{"formula": "normal spinel MgAl2O4", "case": "P_{i}", "xc": "r2SCAN meta-GGA", "remark": "the spin is unsure; a lower state may be missing; this charge state isn't settled", "local magnetic moment on the P atom in charge state 0, within its PAW sphere [μ_B]": 0.34}